Compound & Case & Theory & Remark & E$_{a}$ from the adsorbed state [eV] & Transition state energy with respect to the isolated reactants [eV] & Reverse activation barrier measured from the adsorbed final state [eV] & max(E$_{j}$ − E$_{i}$) over all states i and later states j of the reaction path, including the desorbed state [eV] \\
\hline
hydroxylated β-Ga2O3(010), with 5.8 terminal OH and 5.8 bridging OH per nm² & reaction O-H* + InCp → O-In* + CpH (first ligand exchange), 1.37 nm² cell & RPBE//r2SCAN+rVV10 & r2SCAN+rVV10 missed its lab check on barriers & 0.80 & 1.02 & 1.22 & 1.02 \\